r2SCAN+rVV10 run on Tl₃PaPu₂Te₆ (C2/m, No. 12) finished: magnitude of the Pa spin magnetic moment with spin-orbit coupling = 1.07 Bohr magnetons, magnitude of the Pu spin magnetic moment with spin-orbit coupling = 5.02 Bohr magnetons
r2SCAN run on Rb2RhTe3O12 (R-3m) finished: energy offset ΔE to the next same-spin valence band = 0.24 eV
HSE06 run on CsK₂Sb₂Br₉ (P3̄m1, No. 164) finished: calculated bandgap = 2.28 eV
r2SCAN run on Sc₂CoAuC (P4/mmm, No. 123) finished: unscreened free-carrier plasma energy ħω_p = 3.31 eV, first (lowest) plasmon energy = 13.57 eV, αs (opaque sample) = 48 %, visible transmittance T_vis at a film thickness of 10 nm = 32 %, width of the hyperbolic frequency range = 0.00 eV, average interband dielectric loss factor ε″ over the 800–2500 nm band = 28
r2SCAN run on Dy₄CrGa₁₂ (Im3̄m, No. 229) finished: unscreened plasma frequency = 3.98 eV, r.m.s. Fermi speed = 6.09 ×10⁵ m/s, electrical resistivity times electron MFP = 20.4 ×10⁻¹⁶ Ω m², transport spin polarization = -3 %
r2SCAN+rVV10 run on SrLa2Se4 (Fd-3m) finished: elastic stiffness constant C11 = 48.7 GPa, elastic stiffness constant C12 = 43.1 GPa, elastic stiffness constant C44 = 14.8 GPa
r2SCAN run on Zr₂NiCu₃Si₄ (P4̄m2, No. 115) finished: N(EF) = 0.24 per eV per atom
HSE06 run on ZnInAlSe4 (I-4) finished: calculated bandgap = 2.55 eV
r2SCAN run on TaNiAu (Imm2, No. 44) finished: 5d-projected electron count per Ta site in the occupied bands = 4.1, mean energy of the filled tantalum 5d states measured from the Fermi level = -3.04 eV, 3d-projected electron count per Ni site in the occupied bands = 8.9, mean energy of the filled nickel 3d states measured from the Fermi level = -2.08 eV, 5d-projected electron count per Au site in the occupied bands = 9.5, mean energy of the filled gold 5d states measured from the Fermi level = -5.96 eV
r2SCAN run on MgCo₂Ga (P4/mmm, No. 123) finished: average Bader volume of Mg = 5.3 Å3, average Bader volume of Co = 17.0 Å3, average Bader volume of Ga = 13.1 Å3
r2SCAN run on La₂FeIr₄P₃ (P4̄m2, No. 115) finished: d(log moment)/d(log volume) = 0.75, bulk modulus B = 186 GPa
r2SCAN run on La₄Mg₃Ga (P4/mmm, No. 123) finished: ΔHf = -0.24 eV/atom
r2SCAN run on VCr₅Ge₂ (P4̄m2, No. 115) finished: unscreened free-carrier plasma energy ħω_p = 4.26 eV, minimum unscreened plasma energy over polarizations = 3.70 eV, first (lowest) plasmon energy = 22.18 eV, plasmonic quality factor −ε1/ε2 at 633 nm = 0.03, αs (opaque sample) = 36 %, visible transmittance T_vis at a film thickness of 10 nm = 11 %
HSE06 run on NaCaHCl2 (P4/nmm) finished: calculated direct band gap = 5.28 eV, calculated Eg (with SOC) = 5.28 eV
r2SCAN run on Y2MgRh4P3 (P-4m2) finished: reflectance at 450 nm = 43 %, reflectance at 550 nm = 45 %, reflectance at 633 nm = 45 %, reflectance at 650 nm = 46 %
r2SCAN run on monoclinic barium carbonate finished: electron density-of-states effective mass = 1.9 m_e, effective density of states for electrons at T = 300 K = 6.4e+19 cm^-3, spacing of the two lowest CBs = 0.58 eV, mh = 3.0 m_e, hole density-of-states effective mass = 3.6 m_e, effective valence band density of states (300 K) = 1.7e+20 cm^-3